First-principles data

r2SCAN meta-GGA gives an H atom (neighbours Ga at 1.59 Å (which has 4 O); nearest O at 2.53 and 2.57 Å) at an O vacancy holding one H (charge 0; as H on metal; the missing O was bonded to 3 Ga; nearest metals Ga at 1.6 Å, Ga at 1.7 Å, Ga at 1.9 Å, Zn at 3.2 Å and Ga at 3.3 Å) in amorphous Ga-Zn-O with Ga:Zn = 5:1 (remark: not checked against measurements; a learned potential made the glass; this form is never the stable one in HSE06) an isotropic part of the ¹H hyperfine tensor of 17.5 MHz, a principal value of A(¹H) with the smallest magnitude of 15.4 MHz, a ¹H hyperfine coupling tensor principal component (intermediate in magnitude) of 15.4 MHz and a strongest principal hyperfine coupling to the hydrogen-1 nucleus of 21.7 MHz. r2SCAN meta-GGA predicts that an H atom (neighbours Ga at 1.63 Å (which has 3 O), Zn at 2.02 Å (4 O), In at 2.19 Å (5 O); nearest O at 2.54 and 2.63 Å) at an O vacancy holding one H (charge 0; as H on metal; the missing O was bonded to 2 In, 1 Ga and 1 Zn; nearest metals Ga at 1.8 Å, Zn at 1.8 Å, In at 2.3 Å, In at 3.5 Å and In at 3.6 Å) in amorphous InGaZnO4 (cooled at 270 K/ps) (remark: not checked against measurements; a learned potential made the glass; this form is never the stable one in HSE06) has an isotropic part of the ¹H hyperfine tensor of 8.5 MHz, a principal value of A(¹H) with the smallest magnitude of 7.3 MHz, a ¹H hyperfine coupling tensor principal component (intermediate in magnitude) of 7.8 MHz and a strongest principal hyperfine coupling to the hydrogen-1 nucleus of 10.4 MHz.